Computed values

Formula  Space group  Theory  Result
KH2N  Cm  PBEsol  calculated band gap 2.07 eV
AlGaIn2Sb4  I-4, no. 82  HSE06  calculated band gap 0.83 eV
CaSnAs2O8  C2/m  HSE06  calculated smallest direct gap 4.454 eV
W6Ta  R-3m, no. 166  HSE12s  calculated band gap 0.00 eV